First-principles data

| Compound | Symmetry | Case | Theory | Remark | Result |
|---|---|---|---|---|---|
| Cu (copper) | Fm-3m, cubic | Mn-P complex formed by replacing two Cu atoms with one Mn and one P, 108-site cell, d_pair = 3.59 Å, site-to-site distance 3.57 Å, 4 host neighbors in common | PBEsol on rescaled r²SCAN geometries | the same calculation in r2SCAN missed its lab check on indium's pairs in Cu and Ag | E_bind (> 0 attractive, < 0 repulsive) -0.031 eV |
| Ru (ruthenium) | P6_3/mmc, hexagonal | substitutional-interstitial Si-H pair (Si on the Ru site), supercell of 96 sites, pair distance 3.30 Å, 3 shared host neighbours, H with 6 neighbouring Ru | PBEsol on rescaled r²SCAN geometries | not checked against measurements | E_bind (> 0 attractive, < 0 repulsive) 0.039 eV |
| Ca adatom on free-standing 1L 1H-MoSe2 with one V_Mo point defect | - | - | rev-vdW-DF2 on r²SCAN+rVV10 geometries | the same calculation in r2SCAN+rVV10 missed its lab check | adsorption energy at the most stable site, relative to the isolated atom (positive = bound) 5.67 eV; relative energy of the permeation transition state (reference: isolated atom) -3.51 eV; energy of the most strongly bound site measured from the adatom state on the pristine sheet -4.65 eV; transition-state energy for passing through the sheet, relative to an adatom on the pristine sheet -2.49 eV |
| one Re atom on free-standing monolayer InSe with one Se vacancy in the upper face | - | - | r²SCAN+rVV10 | this method missed its lab check | adsorption energy at the most stable site, relative to the isolated atom (positive = bound) 5.70 eV; relative energy of the permeation transition state (reference: isolated atom) -2.20 eV; lowest-energy-site energy with respect to bulk rhenium 2.26 eV; energy of the penetration transition state referenced to bulk Re 5.76 eV; energy of the most strongly bound site measured from the adatom state on the pristine sheet -5.05 eV; transition-state energy for passing through the sheet, relative to an adatom on the pristine sheet -1.55 eV |